Simulation summary

1. O-transfer step from adsorbed CH3C(O)O to the Cu(111) surface, CH3C(O)O* → CH3CO* + O*: rev-vdW-DF2 C-O separation at the saddle point for the dissociating bond 2.07 Å, TS imaginary mode frequency with a frozen slab (absolute value) 193 1/cm, net Bader charge of the adsorbate at the transition state -1.03 e, zero-point vibrational energy correction to the forward reaction barrier -0.08 eV
2. CHF3 on Ge(100)-(2×1) with each dimer atom capped by a single H, not dissociated, surface concentration 0.78E14 cm-2: HSE06-D3//r2SCAN+rVV10 (remark: not checked against measurements) adsorption energy E_ads (negative = exothermic) -0.18 eV